- MgS (F-43m): r²SCAN formation energy from the elements -1.65 eV atom⁻¹ [experiment: MgS (Fm-3m): formation enthalpy = -1.8 eV/atom (298 K)]
- CaAu₈ (P3̄1m, #162): r²SCAN formation energy from the elements -0.23 eV atom⁻¹